Calculated properties

1. BaBO2(OH) (space group P21/c): r2SCAN meta-GGA computed smallest direct gap 4.74 eV
2. CsAgHgSe2 (space group Cmme): HSE06 hybrid DFT computed smallest direct gap 2.39 eV, computed band gap with SOC 1.88 eV, computed direct gap Eg,dir with spin-orbit coupling included 2.30 eV
3. Na2NiMn2O6 (space group C2/m): HSE06 hybrid DFT computed smallest direct gap 3.60 eV
4. RbTl2UCl6 (space group R3): HSE06 hybrid DFT computed smallest direct gap 2.86 eV